Relaxed structures from a DFT study of the reaction ZnEt* → Zn* + Et* (further dissociation; following ZnEt2 → ZnEt* + Et*; the grafted Zn is bonded to one Ge of the surface) on bare Ge(100), with buckled dimers (p(2×2))

They can include metastable forms and reference structures, such as a clean host or a free molecule. Learned potentials proposed many of the starting structures, and made any amorphous part.

A slab (C4Ge56H26Zn), relaxed in r2SCAN+rVV10 with the first 32 atoms held:
87
Lattice="11.3135 0 0 0 11.3135 0 0 0 25" pbc="T T F"
H 3.683 0.842 6.007
H 9.322 0.855 6
H 4.815 1.974 6.007
H 10.459 1.992 6
H 0.855 3.665 6
H 6.498 3.683 6.007
H 1.992 4.802 6
H 7.63 4.815 6.007
H 3.665 6.511 6
H 9.34 6.498 6.007
H 4.802 7.649 6
H 10.472 7.63 6.007
H 0.842 9.34 6.007
H 6.511 9.322 6
H 1.974 10.472 6.007
H 7.649 10.459 6
Ge 2.828 0 6.938
Ge 8.485 0 6.938
Ge 0 2.828 6.938
Ge 5.657 2.828 6.938
Ge 2.828 5.657 6.938
Ge 8.485 5.657 6.938
Ge 0 8.485 6.938
Ge 5.657 8.485 6.938
Ge 1.414 1.414 8.352
Ge 7.071 1.414 8.352
Ge 4.243 4.243 8.352
Ge 9.899 4.243 8.352
Ge 1.414 7.071 8.352
Ge 7.071 7.071 8.352
Ge 4.243 9.899 8.352
Ge 9.899 9.899 8.352
Ge 11.305 0.006 9.764
Ge 8.521 2.788 9.754
Ge 2.791 2.867 9.762
Ge 0.021 5.645 9.756
Ge 5.641 5.67 9.76
Ge 2.869 8.44 9.762
Ge 8.445 8.528 9.759
Ge 5.665 11.305 9.759
Ge 4.23 1.436 11.088
Ge 7.082 4.217 11.073
Ge 9.89 7.088 11.067
Ge 1.434 9.875 11.09
Ge 9.912 1.399 11.256
Ge 1.407 4.267 11.264
Ge 4.255 7.055 11.271
Ge 7.045 9.917 11.26
Ge 8.471 5.678 12.415
Ge 2.826 0.005 12.469
Ge 5.62 2.865 12.466
Ge 11.295 8.492 12.477
Ge 8.479 0.005 12.716
Ge 0.004 2.824 12.706
Ge 2.837 5.646 12.745
Ge 5.667 8.481 12.724
Ge 7.02 1.53 14.025
Ge 9.792 4.295 13.994
Ge 7.19 7.008 13.993
Ge 1.559 1.441 14.064
Ge 4.268 4.117 14.077
Ge 1.447 7.232 14.064
Ge 9.846 9.751 14.08
Ge 4.088 9.865 14.056
Ge 4.889 0.705 14.871
Ge 10.602 6.425 14.85
Ge 0.683 10.616 14.858
Ge 7.881 3.456 15.311
Ge 6.1 5.217 15.312
Ge 8.833 8.029 15.621
Ge 3.243 2.435 15.665
Ge 2.389 8.927 15.665
H 10.447 2.117 16.425
H 9.187 0.882 16.468
C 9.572 1.768 16.983
C 8.51 2.854 17.087
Zn 5.827 6.634 17.187
H 4.96 9.653 17.208
H 6.707 9.606 17.449
H 7.631 2.504 17.634
H 8.89 3.739 17.605
C 5.744 9.451 17.944
H 9.918 1.452 17.971
C 5.619 8.036 18.515
H 5.653 10.211 18.728
H 4.644 7.9 18.994
H 6.376 7.865 19.287

A slab (C4Ge56H26Zn), relaxed in r2SCAN+rVV10 with the first 32 atoms held:
87
Lattice="11.3135 0 0 0 11.3135 0 0 0 25" pbc="T T F"
H 3.683 0.842 6.007
H 9.322 0.855 6
H 4.815 1.974 6.007
H 10.459 1.992 6
H 0.855 3.665 6
H 6.498 3.683 6.007
H 1.992 4.802 6
H 7.63 4.815 6.007
H 3.665 6.511 6
H 9.34 6.498 6.007
H 4.802 7.649 6
H 10.472 7.63 6.007
H 0.842 9.34 6.007
H 6.511 9.322 6
H 1.974 10.472 6.007
H 7.649 10.459 6
Ge 2.828 0 6.938
Ge 8.485 0 6.938
Ge 0 2.828 6.938
Ge 5.657 2.828 6.938
Ge 2.828 5.657 6.938
Ge 8.485 5.657 6.938
Ge 0 8.485 6.938
Ge 5.657 8.485 6.938
Ge 1.414 1.414 8.352
Ge 7.071 1.414 8.352
Ge 4.243 4.243 8.352
Ge 9.899 4.243 8.352
Ge 1.414 7.071 8.352
Ge 7.071 7.071 8.352
Ge 4.243 9.899 8.352
Ge 9.899 9.899 8.352
Ge 11.306 0.015 9.759
Ge 8.526 2.788 9.758
Ge 2.783 2.874 9.765
Ge 0.015 5.642 9.76
Ge 5.642 5.664 9.759
Ge 2.869 8.444 9.757
Ge 8.449 8.521 9.756
Ge 5.661 11.309 9.762
Ge 4.217 1.44 11.091
Ge 7.088 4.224 11.077
Ge 9.885 7.085 11.077
Ge 1.433 9.883 11.076
Ge 7.055 9.916 11.248
Ge 9.935 1.414 11.26
Ge 1.395 4.261 11.279
Ge 4.243 7.035 11.26
Ge 8.519 5.614 12.442
Ge 0.043 8.452 12.442
Ge 5.667 2.827 12.474
Ge 2.831 11.303 12.475
Ge 8.493 0.01 12.687
Ge 5.647 8.477 12.687
Ge 11.306 2.845 12.754
Ge 2.812 5.663 12.754
Ge 7.125 1.561 14.05
Ge 7.177 7.027 13.972
Ge 9.942 9.792 13.971
Ge 1.583 1.452 14.077
Ge 4.205 4.073 14.077
Ge 9.761 4.283 14.074
Ge 1.374 7.209 14.074
Ge 4.096 9.844 14.051
Ge 5.004 0.652 14.838
Ge 6.359 4.901 14.853
Ge 0.754 10.61 14.853
Ge 10.794 6.175 15.281
Ge 9.018 7.952 15.332
Ge 3.319 2.337 15.685
Ge 8.083 3.252 15.656
Ge 2.403 8.887 15.656
H 0.657 3.726 16.724
H 1.913 4.961 16.717
Zn 7.939 9.038 17.124
H 6.417 0.48 17.248
C 0.993 4.643 17.215
C 11.242 5.726 17.153
H 5.164 10.532 17.281
H 10.316 5.409 17.641
H 0.264 6.648 17.636
C 5.929 11.041 17.878
H 1.253 4.385 18.246
C 6.944 10.049 18.451
H 5.399 0.276 18.663
H 6.44 9.326 19.101
H 7.674 10.572 19.077

A slab (C4Ge56H26Zn), relaxed in r2SCAN+rVV10 with the first 32 atoms held:
87
Lattice="11.3135 0 0 0 11.3135 0 0 0 25" pbc="T T F"
H 3.683 0.842 6.007
H 9.322 0.855 6
H 4.815 1.974 6.007
H 10.459 1.992 6
H 0.855 3.665 6
H 6.498 3.683 6.007
H 1.992 4.802 6
H 7.63 4.815 6.007
H 3.665 6.511 6
H 9.34 6.498 6.007
H 4.802 7.649 6
H 10.472 7.63 6.007
H 0.842 9.34 6.007
H 6.511 9.322 6
H 1.974 10.472 6.007
H 7.649 10.459 6
Ge 2.828 0 6.938
Ge 8.485 0 6.938
Ge 0 2.828 6.938
Ge 5.657 2.828 6.938
Ge 2.828 5.657 6.938
Ge 8.485 5.657 6.938
Ge 0 8.485 6.938
Ge 5.657 8.485 6.938
Ge 1.414 1.414 8.352
Ge 7.071 1.414 8.352
Ge 4.243 4.243 8.352
Ge 9.899 4.243 8.352
Ge 1.414 7.071 8.352
Ge 7.071 7.071 8.352
Ge 4.243 9.899 8.352
Ge 9.899 9.899 8.352
Ge 11.304 0.006 9.765
Ge 8.52 2.788 9.754
Ge 2.791 2.868 9.762
Ge 0.022 5.646 9.755
Ge 5.639 5.671 9.76
Ge 2.868 8.441 9.762
Ge 8.446 8.529 9.759
Ge 5.664 11.307 9.759
Ge 4.229 1.437 11.09
Ge 7.078 4.216 11.072
Ge 9.892 7.089 11.066
Ge 1.432 9.872 11.093
Ge 9.912 1.4 11.256
Ge 1.409 4.269 11.265
Ge 4.254 7.055 11.271
Ge 7.045 9.919 11.257
Ge 8.471 5.677 12.407
Ge 2.823 0.005 12.468
Ge 5.616 2.868 12.47
Ge 11.292 8.49 12.486
Ge 8.48 0.006 12.716
Ge 0.005 2.825 12.704
Ge 2.837 5.648 12.748
Ge 5.667 8.483 12.719
Ge 7.02 1.53 14.026
Ge 9.794 4.3 13.986
Ge 7.189 7.008 13.981
Ge 1.557 1.441 14.065
Ge 4.268 4.122 14.084
Ge 1.451 7.234 14.073
Ge 9.841 9.754 14.089
Ge 4.088 9.866 14.053
Ge 4.889 0.706 14.869
Ge 10.604 6.424 14.854
Ge 0.683 10.615 14.86
Ge 7.89 3.452 15.304
Ge 6.111 5.219 15.31
Ge 8.825 8.023 15.618
Ge 3.24 2.432 15.663
Ge 2.394 8.933 15.67
H 9.126 2.071 17.03
C 8.465 2.937 17.127
Zn 5.91 6.693 17.153
H 5.064 9.731 17.182
H 10.069 4.384 17.361
H 6.807 9.681 17.44
H 7.563 2.606 17.648
C 9.147 4.079 17.864
H 8.502 4.96 17.924
C 5.84 9.521 17.923
C 5.71 8.101 18.478
H 5.741 10.271 18.715
H 9.412 3.793 18.885
H 4.732 7.963 18.951
H 6.462 7.921 19.254

A slab (C4Ge56H26Zn), relaxed in r2SCAN+rVV10 with the first 32 atoms held:
87
Lattice="11.3135 0 0 0 11.3135 0 0 0 25" pbc="T T F"
H 3.683 0.842 6.007
H 9.322 0.855 6
H 4.815 1.974 6.007
H 10.459 1.992 6
H 0.855 3.665 6
H 6.498 3.683 6.007
H 1.992 4.802 6
H 7.63 4.815 6.007
H 3.665 6.511 6
H 9.34 6.498 6.007
H 4.802 7.648 6
H 10.472 7.63 6.007
H 0.842 9.34 6.007
H 6.511 9.322 6
H 1.974 10.472 6.007
H 7.648 10.459 6
Ge 2.828 0 6.938
Ge 8.485 0 6.938
Ge 0 2.828 6.938
Ge 5.657 2.828 6.938
Ge 2.828 5.657 6.938
Ge 8.485 5.657 6.938
Ge 0 8.485 6.938
Ge 5.657 8.485 6.938
Ge 1.414 1.414 8.352
Ge 7.071 1.414 8.352
Ge 4.243 4.243 8.352
Ge 9.899 4.243 8.352
Ge 1.414 7.071 8.352
Ge 7.071 7.071 8.352
Ge 4.243 9.899 8.352
Ge 9.899 9.899 8.352
Ge 11.307 0.008 9.763
Ge 8.526 2.793 9.754
Ge 2.786 2.868 9.758
Ge 0.007 5.649 9.759
Ge 5.643 5.673 9.76
Ge 2.874 8.444 9.761
Ge 8.447 8.523 9.762
Ge 5.668 11.292 9.755
Ge 4.224 1.421 11.067
Ge 7.096 4.232 11.073
Ge 9.875 7.083 11.09
Ge 1.438 9.878 11.089
Ge 9.915 1.402 11.255
Ge 1.396 4.268 11.258
Ge 4.259 7.059 11.269
Ge 7.046 9.906 11.265
Ge 5.639 2.838 12.412
Ge 2.819 0.018 12.477
Ge 8.443 5.697 12.469
Ge 11.31 8.486 12.469
Ge 11.307 2.836 12.715
Ge 2.833 5.646 12.719
Ge 5.665 8.477 12.745
Ge 8.49 11.311 12.705
Ge 7.023 1.523 13.998
Ge 4.31 4.125 13.985
Ge 9.782 4.297 14.022
Ge 1.559 1.466 14.078
Ge 7.192 7.049 14.085
Ge 1.454 7.226 14.057
Ge 9.873 9.756 14.061
Ge 4.08 9.867 14.063
Ge 4.893 0.711 14.847
Ge 10.611 6.426 14.866
Ge 0.697 10.629 14.859
Ge 7.859 3.437 15.315
Ge 6.091 5.215 15.321
Ge 3.288 2.477 15.61
Ge 8.884 8.074 15.663
Ge 2.389 8.924 15.67
H 9.248 0.89 16.425
H 10.462 2.169 16.452
C 9.587 1.772 16.977
C 8.486 2.818 17.086
H 1.586 4.575 17.226
Zn 4.595 5.375 17.154
H 1.573 6.34 17.255
H 7.612 2.424 17.612
H 8.826 3.704 17.628
C 1.751 5.449 17.864
H 9.919 1.437 17.963
C 3.159 5.456 18.462
H 0.983 5.433 18.644
H 3.299 4.593 19.121
H 3.31 6.349 19.077

A slab (C4Ge56H26Zn), relaxed in r2SCAN+rVV10 with the first 32 atoms held:
87
Lattice="11.3135 0 0 0 11.3135 0 0 0 27.5" pbc="T T F"
H 3.683 0.842 6.007
H 9.322 0.855 6
H 4.815 1.974 6.007
H 10.459 1.992 6
H 0.855 3.665 6
H 6.498 3.683 6.007
H 1.992 4.802 6
H 7.63 4.815 6.007
H 3.665 6.511 6
H 9.34 6.498 6.007
H 4.802 7.648 6
H 10.472 7.63 6.007
H 0.842 9.34 6.007
H 6.511 9.322 6
H 1.974 10.472 6.007
H 7.648 10.459 6
Ge 2.828 0 6.938
Ge 8.485 0 6.938
Ge 0 2.828 6.938
Ge 5.657 2.828 6.938
Ge 2.828 5.657 6.938
Ge 8.485 5.657 6.938
Ge 0 8.485 6.938
Ge 5.657 8.485 6.938
Ge 1.414 1.414 8.352
Ge 7.071 1.414 8.352
Ge 4.243 4.243 8.352
Ge 9.899 4.243 8.352
Ge 1.414 7.071 8.352
Ge 7.071 7.071 8.352
Ge 4.243 9.899 8.352
Ge 9.899 9.899 8.352
Ge 11.307 0.008 9.763
Ge 8.526 2.793 9.754
Ge 2.786 2.868 9.758
Ge 0.008 5.649 9.759
Ge 5.643 5.673 9.76
Ge 2.873 8.445 9.761
Ge 8.446 8.524 9.762
Ge 5.668 11.292 9.755
Ge 4.224 1.421 11.067
Ge 7.095 4.23 11.073
Ge 9.875 7.083 11.089
Ge 1.438 9.879 11.09
Ge 9.915 1.402 11.255
Ge 1.396 4.269 11.258
Ge 4.259 7.059 11.27
Ge 7.046 9.907 11.265
Ge 5.637 2.837 12.414
Ge 2.82 0.017 12.477
Ge 8.443 5.696 12.466
Ge 11.307 8.487 12.469
Ge 11.308 2.835 12.715
Ge 2.833 5.646 12.72
Ge 5.665 8.478 12.746
Ge 8.489 11.311 12.706
Ge 7.024 1.523 13.999
Ge 4.309 4.124 13.987
Ge 9.783 4.298 14.02
Ge 1.56 1.467 14.079
Ge 7.192 7.048 14.082
Ge 1.453 7.228 14.055
Ge 9.872 9.756 14.064
Ge 4.081 9.869 14.064
Ge 4.894 0.712 14.851
Ge 10.612 6.427 14.865
Ge 0.697 10.631 14.86
Ge 7.86 3.437 15.312
Ge 6.093 5.215 15.318
Ge 3.289 2.478 15.614
Ge 8.881 8.073 15.665
Ge 2.387 8.926 15.667
H 9.263 0.901 16.432
H 10.466 2.191 16.462
C 9.592 1.787 16.983
C 8.481 2.823 17.087
H 1.601 4.613 17.243
Zn 4.615 5.388 17.159
H 1.607 6.378 17.256
H 7.607 2.423 17.608
H 8.812 3.712 17.63
C 1.776 5.491 17.872
H 9.923 1.457 17.972
C 3.184 5.489 18.471
H 1.008 5.489 18.653
H 3.315 4.629 19.136
H 3.344 6.385 19.079

A slab (C4Ge56H26Zn), relaxed in r2SCAN+rVV10 with the first 32 atoms held:
87
Lattice="11.3135 0 0 0 11.3135 0 0 0 27.5" pbc="T T F"
H 3.683 0.842 6.007
H 9.322 0.855 6
H 4.815 1.974 6.007
H 10.459 1.992 6
H 0.855 3.665 6
H 6.498 3.683 6.007
H 1.992 4.802 6
H 7.63 4.815 6.007
H 3.665 6.511 6
H 9.34 6.498 6.007
H 4.802 7.648 6
H 10.472 7.63 6.007
H 0.842 9.34 6.007
H 6.511 9.322 6
H 1.974 10.472 6.007
H 7.648 10.459 6
Ge 2.828 0 6.938
Ge 8.485 0 6.938
Ge 0 2.828 6.938
Ge 5.657 2.828 6.938
Ge 2.828 5.657 6.938
Ge 8.485 5.657 6.938
Ge 0 8.485 6.938
Ge 5.657 8.485 6.938
Ge 1.414 1.414 8.352
Ge 7.071 1.414 8.352
Ge 4.243 4.243 8.352
Ge 9.899 4.243 8.352
Ge 1.414 7.071 8.352
Ge 7.071 7.071 8.352
Ge 4.243 9.899 8.352
Ge 9.899 9.899 8.352
Ge 11.291 0.018 9.763
Ge 2.798 2.846 9.753
Ge 8.518 2.794 9.759
Ge 0.012 5.643 9.76
Ge 5.646 5.673 9.759
Ge 2.866 8.449 9.755
Ge 8.453 8.528 9.762
Ge 5.674 11.298 9.765
Ge 4.235 1.43 11.092
Ge 7.078 4.22 11.08
Ge 9.883 7.084 11.088
Ge 1.442 9.906 11.074
Ge 1.376 4.211 11.24
Ge 9.887 1.389 11.274
Ge 4.265 7.073 11.254
Ge 7.094 9.94 11.272
Ge 8.464 5.669 12.449
Ge 5.677 2.81 12.455
Ge 0.014 8.508 12.45
Ge 2.859 11.28 12.468
Ge 2.836 5.591 12.639
Ge 11.286 2.791 12.745
Ge 5.681 8.518 12.699
Ge 8.473 0.058 12.809
Ge 1.424 7.119 13.946
Ge 4.297 4.13 13.957
Ge 7.195 7.067 13.989
Ge 4.303 10.075 14.019
Ge 1.554 1.35 14.079
Ge 6.86 1.474 14.119
Ge 9.732 4.263 14.065
Ge 9.904 9.74 14.1
Ge 10.58 6.399 14.856
Ge 0.744 10.538 15.018
Ge 3.492 2.228 15.331
Ge 5.97 5.358 15.276
Ge 2.656 8.748 15.328
Ge 7.766 3.447 15.375
Ge 8.856 8.045 15.632
Ge 5.244 0.385 15.704
Zn 4.331 7.022 16.2
H 0.92 3.748 16.288
H 2.227 4.922 16.296
H 10.28 2.061 16.465
H 8.965 0.894 16.617
C 1.793 4.085 16.856
C 2.804 2.964 17.044
C 9.414 1.78 17.074
C 8.407 2.92 17.172
H 2.373 2.128 17.603
H 3.678 3.309 17.604
H 8.838 3.805 17.647
H 7.528 2.624 17.75
H 1.436 4.479 17.813
H 9.784 1.491 18.062

A slab (C4Ge56H26Zn), relaxed in r2SCAN+rVV10 with the first 32 atoms held:
87
Lattice="11.3135 0 0 0 11.3135 0 0 0 27.5" pbc="T T F"
H 3.683 0.842 6.007
H 9.322 0.855 6
H 4.815 1.974 6.007
H 10.459 1.992 6
H 0.855 3.665 6
H 6.498 3.683 6.007
H 1.992 4.802 6
H 7.63 4.815 6.007
H 3.665 6.511 6
H 9.34 6.498 6.007
H 4.802 7.648 6
H 10.472 7.63 6.007
H 0.842 9.34 6.007
H 6.511 9.322 6
H 1.974 10.472 6.007
H 7.648 10.459 6
Ge 2.828 0 6.938
Ge 8.485 0 6.938
Ge 0 2.828 6.938
Ge 5.657 2.828 6.938
Ge 2.828 5.657 6.938
Ge 8.485 5.657 6.938
Ge 0 8.485 6.938
Ge 5.657 8.485 6.938
Ge 1.414 1.414 8.352
Ge 7.071 1.414 8.352
Ge 4.243 4.243 8.352
Ge 9.899 4.243 8.352
Ge 1.414 7.071 8.352
Ge 7.071 7.071 8.352
Ge 4.243 9.899 8.352
Ge 9.899 9.899 8.352
Ge 11.291 0.017 9.763
Ge 2.798 2.846 9.752
Ge 8.517 2.794 9.759
Ge 0.012 5.644 9.761
Ge 5.647 5.673 9.759
Ge 2.866 8.448 9.754
Ge 8.453 8.529 9.762
Ge 5.675 11.299 9.763
Ge 4.24 1.432 11.088
Ge 7.08 4.221 11.082
Ge 9.885 7.088 11.091
Ge 1.443 9.904 11.073
Ge 1.376 4.211 11.24
Ge 9.885 1.387 11.272
Ge 4.266 7.072 11.253
Ge 7.093 9.94 11.271
Ge 5.675 2.813 12.457
Ge 8.468 5.67 12.452
Ge 0.015 8.513 12.459
Ge 2.866 11.279 12.458
Ge 2.835 5.592 12.639
Ge 11.285 2.789 12.743
Ge 5.681 8.517 12.696
Ge 8.469 0.06 12.809
Ge 4.29 4.129 13.959
Ge 1.427 7.118 13.952
Ge 7.192 7.066 13.988
Ge 4.304 10.074 14.016
Ge 1.549 1.334 14.057
Ge 6.856 1.476 14.121
Ge 9.734 4.258 14.07
Ge 9.891 9.735 14.106
Ge 10.582 6.395 14.859
Ge 0.736 10.531 15.012
Ge 3.471 2.227 15.321
Ge 5.965 5.36 15.273
Ge 2.657 8.753 15.326
Ge 7.762 3.45 15.377
Ge 8.854 8.036 15.632
Ge 5.235 0.389 15.7
Zn 4.332 7.03 16.199
H 10.335 2.192 16.505
H 9.081 0.952 16.589
H 2.026 3.67 16.842
C 9.469 1.849 17.081
C 2.762 2.89 17.059
C 8.401 2.933 17.177
H 1.328 1.293 17.399
H 3.604 3.368 17.568
H 7.529 2.582 17.735
H 8.777 3.831 17.671
C 2.167 1.778 17.909
H 2.908 1.005 18.126
H 9.827 1.554 18.072
H 1.79 2.157 18.863

A slab (C4Ge56H26Zn), relaxed in r2SCAN+rVV10 with the first 32 atoms held:
87
Lattice="11.3135 0 0 0 11.3135 0 0 0 27.5" pbc="T T F"
H 3.683 0.842 6.007
H 9.322 0.855 6
H 4.815 1.974 6.007
H 10.459 1.992 6
H 0.855 3.665 6
H 6.498 3.683 6.007
H 1.992 4.802 6
H 7.63 4.815 6.007
H 3.665 6.511 6
H 9.34 6.498 6.007
H 4.802 7.648 6
H 10.472 7.63 6.007
H 0.842 9.34 6.007
H 6.511 9.322 6
H 1.974 10.472 6.007
H 7.648 10.459 6
Ge 2.828 0 6.938
Ge 8.485 0 6.938
Ge 0 2.828 6.938
Ge 5.657 2.828 6.938
Ge 2.828 5.657 6.938
Ge 8.485 5.657 6.938
Ge 0 8.485 6.938
Ge 5.657 8.485 6.938
Ge 1.414 1.414 8.352
Ge 7.071 1.414 8.352
Ge 4.243 4.243 8.352
Ge 9.899 4.243 8.352
Ge 1.414 7.071 8.352
Ge 7.071 7.071 8.352
Ge 4.243 9.899 8.352
Ge 9.899 9.899 8.352
Ge 11.291 0.017 9.763
Ge 2.798 2.846 9.753
Ge 8.518 2.794 9.759
Ge 0.012 5.644 9.761
Ge 5.648 5.673 9.758
Ge 2.866 8.447 9.754
Ge 8.453 8.529 9.761
Ge 5.675 11.299 9.763
Ge 4.24 1.433 11.089
Ge 7.08 4.221 11.081
Ge 9.883 7.087 11.09
Ge 1.443 9.904 11.072
Ge 1.375 4.21 11.241
Ge 9.886 1.387 11.272
Ge 4.266 7.071 11.253
Ge 7.093 9.94 11.271
Ge 5.678 2.812 12.457
Ge 8.467 5.669 12.452
Ge 0.016 8.511 12.456
Ge 2.867 11.278 12.458
Ge 2.836 5.59 12.639
Ge 11.285 2.788 12.745
Ge 5.681 8.516 12.692
Ge 8.469 0.06 12.807
Ge 4.289 4.125 13.961
Ge 1.425 7.115 13.95
Ge 7.192 7.067 13.986
Ge 4.308 10.074 14.013
Ge 1.552 1.336 14.06
Ge 6.856 1.474 14.121
Ge 9.733 4.258 14.071
Ge 9.893 9.736 14.105
Ge 10.58 6.395 14.859
Ge 0.74 10.53 15.01
Ge 3.477 2.221 15.325
Ge 5.965 5.359 15.268
Ge 2.66 8.75 15.318
Ge 7.761 3.447 15.378
Ge 8.851 8.039 15.629
Ge 5.241 0.382 15.703
Zn 4.335 7.03 16.196
H 10.347 2.217 16.514
H 9.106 0.963 16.584
H 2.048 3.668 16.86
C 9.481 1.862 17.083
C 2.774 2.877 17.067
C 8.402 2.933 17.178
H 1.316 1.301 17.398
H 3.623 3.34 17.581
H 7.532 2.572 17.732
H 8.766 3.835 17.677
C 2.167 1.764 17.907
H 2.896 0.975 18.107
H 9.836 1.565 18.074
H 1.805 2.136 18.87

A slab (C4Ge56H26Zn), relaxed in r2SCAN+rVV10 with the first 32 atoms held:
87
Lattice="11.3135 0 0 0 11.3135 0 0 0 27.5" pbc="T T F"
H 3.683 0.842 6.007
H 9.322 0.855 6
H 4.815 1.974 6.007
H 10.459 1.992 6
H 0.855 3.665 6
H 6.498 3.683 6.007
H 1.992 4.802 6
H 7.63 4.815 6.007
H 3.665 6.511 6
H 9.34 6.498 6.007
H 4.802 7.648 6
H 10.472 7.63 6.007
H 0.842 9.34 6.007
H 6.511 9.322 6
H 1.974 10.472 6.007
H 7.648 10.459 6
Ge 2.828 0 6.938
Ge 8.485 0 6.938
Ge 0 2.828 6.938
Ge 5.657 2.828 6.938
Ge 2.828 5.657 6.938
Ge 8.485 5.657 6.938
Ge 0 8.485 6.938
Ge 5.657 8.485 6.938
Ge 1.414 1.414 8.352
Ge 7.071 1.414 8.352
Ge 4.243 4.243 8.352
Ge 9.899 4.243 8.352
Ge 1.414 7.071 8.352
Ge 7.071 7.071 8.352
Ge 4.243 9.899 8.352
Ge 9.899 9.899 8.352
Ge 11.291 0.018 9.763
Ge 2.798 2.846 9.752
Ge 8.519 2.794 9.759
Ge 0.011 5.643 9.76
Ge 5.647 5.673 9.758
Ge 2.865 8.45 9.755
Ge 8.453 8.529 9.761
Ge 5.674 11.298 9.764
Ge 4.235 1.43 11.091
Ge 7.08 4.221 11.08
Ge 9.883 7.085 11.088
Ge 1.442 9.907 11.075
Ge 1.375 4.21 11.241
Ge 9.887 1.389 11.274
Ge 4.265 7.073 11.253
Ge 7.094 9.941 11.272
Ge 5.678 2.809 12.453
Ge 8.466 5.669 12.451
Ge 0.013 8.511 12.45
Ge 2.859 11.281 12.469
Ge 2.836 5.591 12.636
Ge 11.286 2.789 12.747
Ge 5.681 8.518 12.696
Ge 8.473 0.059 12.808
Ge 1.42 7.117 13.941
Ge 4.293 4.127 13.953
Ge 7.196 7.069 13.989
Ge 4.303 10.074 14.017
Ge 1.551 1.345 14.08
Ge 6.858 1.473 14.118
Ge 9.731 4.259 14.068
Ge 9.901 9.736 14.103
Ge 10.579 6.396 14.86
Ge 0.741 10.532 15.023
Ge 3.491 2.226 15.331
Ge 5.967 5.359 15.267
Ge 2.655 8.744 15.318
Ge 7.762 3.446 15.377
Ge 8.856 8.043 15.634
Ge 5.244 0.383 15.704
Zn 4.328 7.021 16.196
H 0.889 3.688 16.318
H 2.163 4.895 16.26
H 10.267 2.051 16.479
H 8.947 0.889 16.622
C 1.767 4.063 16.853
C 2.81 2.972 17.042
C 9.396 1.774 17.083
C 8.394 2.918 17.176
H 2.413 2.136 17.625
H 3.685 3.352 17.579
H 7.511 2.624 17.75
H 8.826 3.801 17.654
H 1.424 4.472 17.809
H 9.759 1.481 18.072
